* clean W(110), reaction [O]* + MoCl5 → Cl* + [O]MoCl4 at a full inhibitor layer of butanoic acid (bound by nPrCOOH → C4H7O* + O* + ½ H2; 4.0 per nm²), 1.48 nm² surface unit cell, gas-phase pressure of 10 Pa: transition-state theory on optB88-vdW//r²SCAN+rVV10 (remark: not checked against measurements; an unconfirmed saddle; with estimated vibrations) log10 of the net rate per site in s⁻¹ at 250 °C, for this reaction in the absence of competing ones -2.7, log10 of the net rate per site in s⁻¹ at 400 °C, for this reaction in the absence of competing ones -1.3, log10 of the net rate per site in s⁻¹ at 550 °C, for this reaction in the absence of competing ones -0.4
* amorphous Si3N4 with 4.3 NH2 and 4.3 NH per nm², reaction [C5H7O2]* + MoO2Cl2 → Cl* + [C5H7O2]MoO2Cl at a full inhibitor layer of acetylacetone (enol) (bound by Hacac + NH2* → C5H7O2* + NH3; 3.4 per nm²), less one molecule per cell,, 1.16 nm² cell, gas at 10 Pa: transition-state theory on rev-vdW-DF2//r²SCAN+rVV10 (remark: not checked against measurements; its edge-sharing tetrahedra may be unusually reactive; one patch of a glass that a learned potential made; the slab has a lower form; with estimated vibrations) log10 of the net rate per site in s⁻¹ at 250 °C, for this reaction in the absence of competing ones -18.2, log10 of the net rate per site in s⁻¹ at 400 °C, for this reaction in the absence of competing ones -14.5, log10 of the net rate per site in s⁻¹ at 550 °C, for this reaction in the absence of competing ones -12.0
* amorphous SiO2 with 4.1 OH per nm², reaction [C4H9O3P]H* + MoOCl4 → [C4H9O3P]MoOCl3* + HCl at a full inhibitor layer of butylphosphonic acid (bound by BuPO3H2 + OH* → PC4H10O3* + H2O; 3.4 per nm²), 1.45 nm² cell, gas at 10 Pa: transition-state theory on rev-vdW-DF2//r²SCAN+rVV10 (remark: not checked against measurements; a chelated product may be lower; an unconfirmed saddle; one patch of a glass that a learned potential made; the slab has a lower form; with estimated vibrations) log10 of the net rate per site in s⁻¹ at 250 °C, for this reaction in the absence of competing ones -3.5, log10 of the net rate per site in s⁻¹ at 400 °C, for this reaction in the absence of competing ones -2.8, log10 of the net rate per site in s⁻¹ at 550 °C, for this reaction in the absence of competing ones -2.3
* clean (100) surface of TiN, reaction C5H13O2Si* → C3H7* + C2H6O2Si* at a full inhibitor layer of trimethoxy(propyl)silane (bound by Si(nPr)(OMe)3 → SiC5H13O2* + CH3O*; 1.7 per nm²), surface cell area 1.78 nm²: transition-state theory on r²SCAN+rVV10 (remark: this method missed its lab check on layers' densities and losses; an unconfirmed saddle; the product can fall back, so it assumes a further step that takes 1 s; the products may lie far above their lowest places; the saddle may be that of another motion; with estimated vibrations) log10 of the net rate per site in s⁻¹ at 150 °C, for this reaction in the absence of competing ones -19.1, log10 of the net rate per site in s⁻¹ at 250 °C, for this reaction in the absence of competing ones -15.4, log10 of the net rate per site in s⁻¹ at 350 °C, for this reaction in the absence of competing ones -13.0, log10 of the net rate per site in s⁻¹ at 450 °C, for this reaction in the absence of competing ones -11.2
* clean Ru(0001), reaction SiH2(NEt2)2 → SiH2(NEt2)2* (between the inhibitors; SiH2(NEt2)2 = bis(diethylamino)silane) at a full inhibitor layer of (dimethylamino)trimethylsilane (bound by SiMe3(NMe2) → SiC5H14N* + ½ H2; 1.9 per nm²), 1.57 nm² surface unit cell, gas-phase pressure of 10 Pa: transition-state theory on r²SCAN+rVV10 (remark: not checked against measurements; from a constrained structure, not a true saddle; other bonds change too; the inhibitors move aside, over an unknown barrier; the top may be a constrained point on the way into the layer; with estimated vibrations) log10 of the net rate per site in s⁻¹ at 150 °C, for this reaction in the absence of competing ones -5.2, log10 of the net rate per site in s⁻¹ at 250 °C, for this reaction in the absence of competing ones -4.8, log10 of the net rate per site in s⁻¹ at 350 °C, for this reaction in the absence of competing ones -4.4
* OH-terminated amorphous HfO2 (6.7 OH nm⁻²), reaction C6H15OSi* + H* → C6H16OSi at a full inhibitor layer of butyl(dimethylamino)dimethylsilane (bound by SiMe2(nBu)(NMe2) + H* → SiC6H15* + C2H7N; 2.5 per nm²), surface cell area 1.19 nm²: transition-state theory on rev-vdW-DF2//r²SCAN+rVV10 (remark: r2SCAN+rVV10 missed its lab check on layers' densities and losses; crowded by its periodic images; one patch of a glass that a learned potential made; other bonds change too; the loss may only thin the layer) log10 of the net rate per site in s⁻¹ at 150 °C, for this reaction in the absence of competing ones 5.1, log10 of the net rate per site in s⁻¹ at 250 °C, for this reaction in the absence of competing ones 8.1, log10 of the net rate per site in s⁻¹ at 350 °C, for this reaction in the absence of competing ones 10.1, log10 of the net rate per site in s⁻¹ at 450 °C, for this reaction in the absence of competing ones 11.0
* clean Mo(110), reaction Mo(PhEt)2 → C16H19Mo* + H* (by C-H scission; Mo(PhEt)2 = bis(ethylbenzene)molybdenum) at a full inhibitor layer of butanethiol (bound by BuSH → C4H9S* + ½ H2; 5.9 per nm²), less one molecule per cell,, 1.54 nm² surface unit cell, gas-phase pressure of 10 Pa: transition-state theory on rev-vdW-DF2//r²SCAN+rVV10 (remark: not checked against measurements; a structure isn't fully relaxed; an unconfirmed saddle; assumes that the H is carried off; with estimated vibrations) log10 of the net rate per site in s⁻¹ at 150 °C, for this reaction in the absence of competing ones -16.0, log10 of the net rate per site in s⁻¹ at 250 °C, for this reaction in the absence of competing ones -13.3, log10 of the net rate per site in s⁻¹ at 350 °C, for this reaction in the absence of competing ones -11.5
* OH-terminated amorphous Al2O3 (7.2 OH nm⁻²), reaction ethanedithiol → C2H5S2* + H* (by S-H scission; ethanedithiol = 1,2-ethanedithiol), 1.11 nm² surface unit cell, gas-phase pressure of 10 Pa: transition-state theory on rev-vdW-DF2//r²SCAN+rVV10 (remark: this method missed its lab check on sticking probabilities; one patch of a glass that a learned potential made; the product can fall back, so it assumes a further step that takes 1 s; the slab has a lower form; with estimated vibrations) log10 of the net rate per site in s⁻¹ at 150 °C, for this reaction in the absence of competing ones -6.7, log10 of the net rate per site in s⁻¹ at 250 °C, for this reaction in the absence of competing ones -8.4, log10 of the net rate per site in s⁻¹ at 350 °C, for this reaction in the absence of competing ones -9.6, log10 of the net rate per site in s⁻¹ at 450 °C, for this reaction in the absence of competing ones -10.4